DFT results

Within DFT-LDA, In4GaAlN6 (#156) (+1% [11-20] uniaxial strain) is found to have a mean transverse strain ε<sub>trans</sub> of -0.294 %. Within r2SCAN meta-GGA, tetragonal InYAg<sub>2</sub>Se<sub>4</sub> (No. 82) is found to have an atomic volume of 29.2 Å³/atom. tetragonal Al<sub>2</sub>Ni<sub>8</sub>CoTa (No. 123) was studied in DFT (PBE), where its atomic volume equals 11.6 Å³/atom. Within DFT-LDA, PbSiCSn (P3m1) is found to have an atomic volume of 19.0 Å³/atom. Within PET-MAD-S 1.6 (machine-learned potential), rhombohedral Au<sub>4</sub>BeS<sub>6</sub> (No. 166) is found to have a ΔH<sub>f</sub> of -0.13 eV per atom. Within DFT (PBEsol), rhombohedral AlGaO<sub>3</sub> (No. 146) is found to have an a-axis lattice constant of 4.911 Å, a unit-cell parameter c of 13.83 Å, a crystal density of 4.990 g cm⁻³, an average distance from each atom to its closest neighbor of 1.882 Å, a minimum first-shell coordination distance d<sub>min</sub> of Al of 1.851 Å and a distance from Al to its farthest first-shell neighbor of 2.009 Å. Co10Rh5Ni (Pm) was studied in PET-OMat-S (machine-learned potential), where its G<sub>Hill</sub> equals 87.14 GPa and its E<sub>Hill</sub> equals 212.3 GPa. orthorhombic ordered LiBr<sub>0.5</sub>Cl<sub>0.5</sub> (No. 74) was studied in LAK (remark: doubtful: it includes the strain energy of another functional's geometry), where its energy relative to the ordered P4/mmm structure equals -2.310 meV atom⁻¹.